According to r2SCAN+D3(BJ)-ATM, Cl substituting for Se in CdHg2S2Se in C2 (1 in 4) has a substitutional energy of 0.30 eV. At the GGA-PBEsol level, P at the Te position (PTe) in Cd₄S₃Te in Cm, no. 8 (1 out of 4) (remark: doubtful) shows a substitutional energy of 1.16 eV. According to r2SCAN+SOC, S substituting for As (site 4 of 8) in In3Ga2Al3As8 in Cm (1 in 24) (remark: doubtful: it includes the strain energy of another functional's geometry) has a substitutional energy of 0.37 eV. At the r²SCAN level, Al at the Sb position (AlSb) (site 1 of 2) in Ca₈BiSb₅ in I4̄, no. 82 (1 out of 10) shows a substitutional energy of 2.05 eV. According to GGA-PBEsol, Ag at the Cr position (AgCr) in C11b Cr₂Al (1 out of 18) has a substitutional energy of 1.40 eV. According to vdW-DF2, Cd at the Pd position (CdPd) in Au₂PdSn in I4̄m2, no. 119 (1 out of 8) (remark: doubtful: it includes the strain energy of another functional's geometry) has a substitutional energy of 0.19 eV. According to r2SCAN+rVV10, As at the Zn position (AsZn) in zinc telluride in P6₄22, no. 181 (1 out of 12) has a substitutional energy of 2.25 eV. At the rMS-RPBEl level, I at the Te position (ITe) in NaCl-type gallium(II) telluride (1 out of 16) (remark: doubtful: it includes the strain energy of another functional's geometry) shows a substitutional energy of 0.47 eV. According to optB86b-vdW, Sn at the Al position (SnAl) in Cu₂TlAlSe₄ in I4̄, no. 82 (1 out of 4) (remark: doubtful: it includes the strain energy of another functional's geometry) has a substitutional energy of 1.60 eV. According to r2SCAN+rVV10, Cs at the Ba position (CsBa) in BaCu₂O₂ in I4₁/amd, no. 141 (1 out of 6) has a substitutional energy of 2.97 eV. At the GGA-PBEsol level, Cd at the Sn position (CdSn) in Sc₆PtSn₂ in P31m, no. 157 (1 out of 12) shows a substitutional energy of 1.35 eV. At the HSE level, Si substituting for As (site 1 of 2) in Sc6P2As3Sb in P-1 (1 in 9) (remark: doubtful: it includes the strain energy of another functional's geometry) shows a substitutional energy of 2.32 eV. At the PET-OMat-S (machine-learned potential) level, Y at the Nb position (YNb) in niobium monosulfide in P3m1, no. 156 (1 out of 18) shows a substitutional energy of -1.46 eV. According to GGA-PBEsol, O at the N position (ON) (site 1 of 2) in Hf₂ZrN₂ in R3m, no. 160 (1 out of 14) has a substitutional energy of -1.43 eV. At the r2SCAN+SOC level, N substituting for S (next to 3 Cu and 1 Ge) in Cu2GeS3 in Imm2 (1 in 15) (remark: doubtful: it includes the strain energy of another functional's geometry) shows a substitutional energy of 1.90 eV. At the r²SCAN level, Ge substituting for W in WP2 in Cmc21 (1 in 12) shows a substitutional energy of 3.85 eV.